DFT results

Formula; System; Theory; Vertical position of S above the clean surface's outermost atoms [Å]; Deviation of the sulfur atom from the regular lattice position [Å]; Nearest-neighbor S–Si distance [Å]; S Bader charge [e]; Maximum displacement of the host atoms [Å]
one sulfur atom incorporated on the zirconium sublattice of ZrSi2 at 4.6 Å below the silicon-terminated (021) face; lattice parameters c < a < b, S relaxed off-site; rev-vdW-DF2; -3.92; 1.01; 2.34; -1.16; 0.38